Computed values

crystal; symmetry; system; functional; remark; result
Mn-Ga compound MnGa; P4/mmm; using the TiGa cell parameters; r²SCAN; -; magnetization M 1.81 μB per atom
ZrGeSi; F222; -; MS2; doubtful: it includes the strain energy of another functional's geometry; formation enthalpy -0.55 eV atom⁻¹
Ga₃AlNAs₃; Cm; -; AM05; -; formation enthalpy -0.31 eV atom⁻¹
Cu-Ag-Sn compound Cu₃Ag₃Sn₂; P4mm; pressure: 10 GPa; LDA; -; calculated band gap 0.00 eV
KTlAl₂H₈ (potassium thallium aluminum hydride); Cmmm; -; GGA-PBEsol; -; "hole effective mass mh* harmonically averaged over directions 0.313 m_e; polycrystalline shear modulus in the Voigt-Reuss-Hill approximation 22.03 GPa; Young's modulus (Voigt–Reuss–Hill average) 54.12 GPa; ν (Hill average) 0.229; vL (polycrystal) 4.078 km/s"
WMoSi4; P2; +1.6% biaxial strain in the (010) plane; HSE03; -; calculated minimum direct band gap 0.913 eV
InGaS₂ (indium gallium sulfide); -; two-dimensional crystal, -3% equibiaxial in-plane strain; PBEsol+SOC; doubtful; E_vac − E_VBM 6.42 eV
Ba₃NBi; P6₃/mmc; -; HSE; -; calculated band gap 1.24 eV